* oxygen vacancy near the a-HfO₂/a-In₂O₃ interface, 0.0 Å from interface 1 in a-HfO₂, coordinated by 3 Hf and 1 In: DFT-r2SCAN (remark: one site in one model; shallow levels aren't counted; a lower structure may be missing) most stable charge state over the full E_F range of the a-In₂O₃ bandgap 2 e
* gas-phase reaction VH4 + NH3 → VH3(NH2) + H2: r2SCAN-D4//PBE0-D3(BJ) (remark: not checked against measurements) enthalpy change of the reaction at 298 K -148.8 kJ mol⁻¹
* Ba-doped monoclinic ZrO₂ (P21/c) with Ba on 3.12% of cation sites and charge-compensating vacancies on 1.56% of O sites, in-plane lattice fixed to the polar phase's (001) plane at -1% biaxial strain, most stable orientation of this phase, one Zr₃₁BaO₆₃ special quasirandom structure: r2SCAN+rVV10 effective coordination of Ba atoms 5.8, mean bond length of barium atoms 2.552 Å, effective coordination of Zr atoms 6.6, mean bond length of zirconium atoms 2.130 Å, effective coordination of O atoms 3.3, mean bond length of oxygen atoms 2.131 Å
* *C₂H₄ + *O → *CH₂CH + *OH on Co(0001): optB88-vdW//rev-vdW-DF2 (remark: not checked against measurements) ΔE_rxn (species adsorbed separately) 0.37 eV
* Mo₃Si (Pm3̄n, no. 223), Ni_Mo center: DFT-r2SCAN relaxation volume in a 216-site supercell -3.4 Å³, separation between the defect atom and its nearest Mo neighbour 2.44 Å, Bader charge of the Ni defect atom -0.18 e
* nitrogen-on-oxygen substitutional defect in amorphous indium-gallium-zinc oxide (In:Ga:Zn molar ratio of 2:1:3), O site, first shell in the undefected cell: 2 Zn at 1.94, 1.97 Å + 2 In at 2.12, 2.27 Å: DFT-HSE06 (remark: a learned potential made the glass; not checked against measurements, and a related check on crystals missed; one site in one model) O vacancy filling energy relative to ½N₂ (q = 0 empty, q = -1 filled, E_F at the CBM, negative if exothermic) 0.81 eV, O vacancy filling energy relative to ½N₂ (q = +2 empty, q = -1 filled, E_F at the CBM, negative if exothermic) 1.13 eV
* baddeleyite-type (P21/c) Hf₀.₅Zr₀.₅O₂ with Si substituting 3.12% of the cations and uncompensated vacancies on 1.56% of the O sites, 0 GPa, Zr₁₆Hf₁₅SiO₆₃ quasirandom supercell, single configuration: DFT-HSE06 (remark: not checked against measurements) calculated bandgap (counting any defect levels) 1.80 eV
* Si(100)-(2×1), with one F on each dimer atom, surface Si atom (bonded to F and 2 Si, and to F of the adsorbate; 1.4 Å below the adsorbate-free surface's top heavy atom; one of 2 alike) beside reacted XeF2 (split into Xe (with no bond to the surface) and 2 × F (on Si)), coverage 0.85 per nm²: HSE06 ΔSCF on r2SCAN+rVV10 geometries (remark: its lab check passed, but had no case like this; other products may be lower) BE(Si 2p3/2) relative to E_vac of the surface prior to adsorption (single-line experimental calibration) 107.92 eV, Si 2p3/2 CLS relative to the substrate component 2.20 eV
* magnesium-doped Hf₀.₅Zr₀.₅O₂ in the polar Pca2_1 phase, Mg on 9.38% of cation sites with compensating V_O on 4.69% of O sites, 0 GPa, Zr₁₅Hf₁₄Mg₃O₆₁ quasirandom supercell, single configuration: DFT-r2SCAN (remark: not checked against measurements) a-axis length 5.218 Å, unit-cell parameter b 5.055 Å, lattice parameter c 5.083 Å
* a-InGaZnO (In:Ga:Zn = 1:1:4), Zn atom (bonded to 4 O at 1.90 to 2.09 Å), non-defective cell, melt-quench realization 1: r2SCAN with semicore states (remark: such values missed their lab check; a learned potential made the glass; the sign means little, as η is near 1) ⁶⁷Zn quadrupole coupling constant (C_Q) -22.3 MHz
* m-HfO₂, V_O center, 4-fold Hf-coordinated O site, mean distance 2.20 Å, total magnetic moment 0 μB for q = 0 and 1 μB for q = -1: DFT-HSE06 (remark: such energies were too low in their lab check) vertical photoionisation energy for electron release from charge state -1 1.18 eV
* GaN(0001), with OH on three in four of the top Ga atoms and H2O on the rest, after adsorbing 7.6 HCl per nm², 1.05 nm² cell: r2SCAN+rVV10 (remark: a rebuilt layer, which a real surface needn't reach; from a provisional projection; the polar slab has an unscreened field; the starting surface has a lower form) initial-state average ICOHP of the back bonds to N left unbroken, for surface Ga that gains 1 added Cl neighbors -5.71 eV, final-state average ICOHP of the unbroken back bonds to N of surface Ga atoms having 1 added Cl neighbours -5.59 eV
* amorphous phase of InGaZnO₄ (270 K/ps quench), O atom (bonded to 2 In, 1 Ga and 1 Zn; 3.45 Å from the defect) at an O vacancy (charge +2; the missing O was bonded to 2 In and 2 Zn; nearest metals Zn at 1.6 Å, Zn at 1.9 Å, In at 2.5 Å, In at 2.6 Å and Ga at 3.0 Å): HSE06 on r2SCAN geometries (remark: such values missed their lab check; a learned potential made the glass; includes a lasting rearrangement of the glass) ¹⁷O NMR quadrupolar coupling parameter C_Q 2.88 MHz
* SiClI₃ adsorbed on the Si-terminated TiSi(210) surface (b < c < a): detailed balance with unit sticking on RPBE//rev-vdW-DF2 (remark: the same calculation in rev-vdW-DF2 missed its lab check on binding energies; an adsorbate has partly split; some starts fell apart, so it may be short-lived) log10 k_des(200 °C) in s⁻¹ 8.8, log10 k_des(300 °C) in s⁻¹ 10.1, log10 k_des(400 °C) in s⁻¹ 11.0
* gas-phase ion-pair formation e⁻ + Al(tBu) → Al⁺ + tBu⁻ + e⁻: r2SCAN-D4//ωB97X-D3(BJ) (remark: not checked against measurements) thermochemical threshold E_th(0 K) 8.53 eV
* YMgCu₄ (F4̄3m, no. 216), at the r2SCAN equilibrium geometry: DFT-HSE06 Fermi velocity averaged over the Fermi surface 7.04 ×10⁵ m/s
* a-SiO₂ with an OH site density of 4.1 sites/nm², reaction [C11H19O2]* + Mo(CO)6 → [C11H19O2]Mo(CO)5* + CO at a full inhibitor layer of 2,2,6,6-tetramethyl-3,5-heptanedione (enol) (bound by Hthd + OH* → C11H19O2* + H2O; 1.4 per nm²), less one molecule per cell,, in-plane cell area 1.45 nm², pressure of the gas 10 Pa: transition-state theory on optB88-vdW//r2SCAN+rVV10 (remark: not checked against measurements; from a constrained structure, not a true saddle; one patch of a glass that a learned potential made; the slab has a lower form; with estimated vibrations) log10 of the forward rate constant from the adsorbed state (s⁻¹) at 250 °C -14.6
* C at the asymmetric 52.2° grain boundary (3 -4 0)/(2 -11 10) (Σ75) in bcc Mo, lowest arrangement found, 2.69 solute atoms per nm²: DFT-r2SCAN smallest distance between an carbon atom and any molybdenum atom 2.10 Å, avg. Bader charge (C solutes) -1.50 e, mean Voronoi volume of the carbon solutes 10.8 Å³
* CHCCH adsorbed on Ni/Si-terminated NiSi(111): optB88-vdW//rev-vdW-DF2 (remark: the same calculation in rev-vdW-DF2 missed its lab check) formation energy referenced to gas-phase CH₄ and H₂ 3.29 eV
* wurtzite GaN with 8.33% Ca and 8.33% Sn on the cation sublattice, 0 GPa, Ga₄₀Ca₄Sn₄N₄₈ quasirandom supercell, single configuration: DFT-HSE06 (remark: not checked against measurements) c-axis longitudinal acoustic velocity with piezoelectric stiffening 7.47 km/s
* H2O impurity (one molecule, intact or as two OH) in amorphous 1:2:1 In-Ga-Zn oxide, at a site beside a void where it rests at charge 0 as two hydroxyls, with O bonded to Ga at 2.06 Å, In at 2.19 Å, In at 2.39 Å, and O bonded to Ga at 1.90 Å, Zn at 2.20 Å, Zn at 2.32 Å, Fermi level at the conduction band minimum, against water vapour: DD-PBE0 (remark: a learned potential made the glass; not checked against measurements, and a related check on crystals missed; without dispersion; one site in one model; includes a lasting rearrangement of the glass) E_form, charge state 0 -0.96 eV
* (102) twin boundary in m-ZrO₂: DFT-r2SCAN nearest-neighbour O–O distance 2.53 Å, O-Zr distance of closest approach 2.02 Å, nearest-neighbour Zr–Zr distance 3.18 Å
* SiBrCl₃* → SiBrCl₂* + Cl* on the Si-terminated NbSi₂(101̄2) surface: RPBE//rev-vdW-DF2 E_TS relative to the gas-phase reactant 0.96 eV
* SnO₂:Hf (P42/mnm, 3.12% of Sn sites, [Hf] = 8.6×10²⁰ cm⁻³), periodically doped with neutral impurities, r2SCAN cell parameters from before doping, excluding SOC: DFT-r2SCAN (remark: not checked against measurements) electron–dopant coupling strength (RMS matrix element × cell volume, Δk = 0.66 Å⁻¹, 1.28 eV from the CB edge) 62 eV Å³
* lone V atom on a substrate-free pristine 1T-TiS₂ single layer: RPBE on r2SCAN+rVV10 geometries (remark: not checked against measurements) through-sheet diffusion barrier from where the atom lands 1.52 eV
* encounter complex in the gas-phase silyl-transfer reaction between AlF₃ and Si₂H₆ yielding Al(SiH₃)F₂ and SiH₃F, 2S+1 = 1: ωB97X-D3(BJ) Al-F bond length (bond that breaks during the reaction) 1.66 Å, Al-F Mayer bond order (bond broken by the reaction) 1.06, interatomic distance for the Si–Si bond that undergoes cleavage 2.33 Å, Mayer bond index of the scissile Si–Si bond 0.93, r(Al–Si) for the bond made in the reaction 2.93 Å, bond order (Mayer) of the Al–Si bond formed on going from reactants to products 0.17
* Σ19 (331)[1-10] symmetric tilt grain boundary in bcc W: LAK + Landauer transport (remark: the same calculation in r2SCAN missed its lab check) resistance-area product 1.80 fΩ m², mean probability of electron backscattering at the interface 56.3 %, Landauer–Büttiker conductance per unit area 0.3123 ×10¹⁵ S/m²
* TiSi₂ (Fddd, no. 70), Clᵢ center, axes labelled so that c > b > a: LAK + defect scattering theory (remark: not checked against measurements; a host atom left its site as it relaxed) Δρ_0,avg/c in the dilute limit 30.9 μΩ cm per at.%
* gaseous AsCl2(SMe), name: dichloro(methanethiolato)arsine: ωB97X-D3(BJ) distance from central As to ligand Cl 2.176 Å, As–S interatomic distance 2.191 Å, ∠Cl–As–Cl 97 °, smallest Cl–As–S bond angle 100 °, widest Cl–As–S angle 101 °
* LaGaBi₂ (P6/mmm, no. 191), at the r2SCAN equilibrium geometry: r2SCAN + SOC + Boltzmann transport with a constant relaxation time (remark: the same calculation in r2SCAN missed its lab check on Hall coefficients for a constant mean free path; without dispersion, so weakly bound layers or chains may lie too far apart; a component's sign depends on the scattering that is assumed; so anisotropic that a polycrystal's value can lie far from the mean) weak-field ordinary Hall coefficient at 295 K with the magnetic field along the a axis -29.4 ×10⁻¹⁰ m³/C, weak-field ordinary Hall constant at 295 K for a c-axis field (positive if hole-like) -5.98 ×10⁻¹⁰ m³/C, ordinary Hall effect (OHE) coefficient averaged over orientations at 295 K (weak field, negative for electrons) -21.6 ×10⁻¹⁰ m³/C
* Al (Fm3̄m, no. 225), under (001)[110] shear, all other stress components relaxed: DFT-PBEsol Cauchy shear stress at 1.4% shear strain 0.52 GPa, Cauchy shear stress at 3.5% shear strain 1.27 GPa, Cauchy shear stress at 7% shear strain 2.50 GPa, Cauchy shear stress at 10.5% shear strain 3.61 GPa, Cauchy shear stress at 14% shear strain 4.48 GPa, Cauchy shear stress at 17.5% shear strain 5.11 GPa
* monoclinic Ga₂O₃, As_Ga center, octahedrally coordinated Ga site, q = +2, defect density 1e20 cm⁻³, without phonon-carrier scattering: PBEsol (partly with r2SCAN force constants) + T-matrix and Boltzmann transport (remark: the same calculation in r2SCAN missed its lab check on dopants that give free carriers; the longest shear waves are probably too slow) mean phonon-defect scattering rate at 1 THz (mass perturbation only) 0.00052 ns⁻¹